Simulation summary

Crystal & Space group & Case & Theory & Remark & EA [eV] \\
\hline
Sr2SnI6 & C2/m & sheet, 2 layers & HSE06+D3 & - & 3.45 \\
Cs$_2$GeCl$_5$Br(100) surface & I4mm, no. 107 & 3.7 Å film & HISS & - & 3.63 \\
La2PtN2 & I4/mmm & (001) surface, 12.6 Å film & HSE12+SOC & - & 2.53 \\
TlAu$_3$O$_6$ & C2/m, no. 12 & sheet, 2 layers & rVV10 & - & 5.54 \\
Cd3Zn2S2Se3 & R3m & (11-20) surface, 8.2 Å film & r²SCAN & - & 4.00 \\
HCoOCl & P63mc & (11-20) surface, 8.2 Å film & GGA-PBEsol & - & 5.30 \\
HfTiSi$_2$O$_8$(001) surface & Immm, no. 71 & 9.6 Å film & HSE & - & 5.53 \\
Cu2InGaSe2Te2 & C2 & (100) surface, 8.8 Å film & HISS+SOC & - & 3.49 \\
LaRhGeO & P4/nmm & (100) surface, 8.2 Å film & r²SCAN & - & 3.63 \\
InGa$_2$BAs$_4$(11-20) surface & R3m, no. 160 & 7.8 Å film & r2SCAN+D3(BJ) & - & 4.01 \\
SbBO3 & - & sheet & LDA & - & 2.53 \\
Cd$_3$SSe$_2$(010) surface & Cc, no. 9 & 19.1 Å film & WC & - & 4.75 \\
CoCl$_3$ & - & neutral missing Cl atom (VCl) in a sheet, 32-atom cell & GGA-PBEsol & doubtful & 5.84 \\
CsAgBr2 & - & (100) film, about 10 Å thick, with Li for the outermost Ag & vdW-DF3-opt1 & - & 2.70 \\
In$_2$TeS & - & P at the S position (PS) in a sheet, 1 in 9 & r²SCAN & doubtful & 5.54 \\
CdZn$_4$SeTe$_4$(100) surface & Imm2, no. 44 & 6.4 Å film & HSEsol & - & 3.39 \\
BaSnS3 & Pnma & (010) surface, 7.9 Å film & r2SCAN+D3(BJ) & - & 3.97 \\
H$_2$P$_2$ZrO$_6$ & P-3, no. 147 & sheet, 2 layers & LDA & - & 2.43 \\
Cs3ClBr2 & P-3m1 & (10-10) surface, 17.4 Å film & LDA & - & 1.32 \\
CsK$_2$At$_3$(10-10) surface & P-3m1, no. 164 & 18.1 Å film & LDA & - & 2.62 \\
Pb$_2$STe(11-20) surface & R3m, no. 160 & 10.6 Å film & r2SCAN+rVV10+SOC & - & 3.71 \\
Mn$_2$GeO$_4$ & - & (010) film, about 14 Å thick & HSE & not the ground state; doubtful & 3.40 \\
Sr2CdTeO6 & C2/m & (010) surface, 8.6 Å film & mBEEF & - & 4.66 \\
Ag$_2$TeI$_4$(100) surface & I4/m, no. 87 & 12.0 Å film & HLE17 & - & 6.48 \\
Ba2Se3 & P-1 & (010) surface, 19.6 Å film & HSE & - & 1.64 \\
CsTlZn2Sb2 & P-3m1 & (11-20) surface, 9.0 Å film & HISS & - & 2.78 \\
Zr2S3Se & Pmn21 & sheet, 4 layers & HSEsol & doubtful & 5.37 \\
Cs$_2$NaMnH$_6$(11-20) surface & P-3m1, no. 164 & 12.4 Å film & r2SCAN+rVV10 & - & 1.42 \\
CaTl$_2$Br$_4$(100) surface & C2/m, no. 12 & 12.2 Å film & HISS & - & 2.54 \\
MgSn$_7$O$_8$ & Amm2, no. 38 & sheet, 2 layers & rMS-RPBEl & doubtful & 2.70 \\
ZrPt$_2$Se$_4$Te$_2$ & Cm, no. 8 & sheet, 1 layer & HLE17 & doubtful & 6.09 \\
ScBiSe3 & P21/m & (010) surface, 5.9 Å film & WC & - & 4.20 \\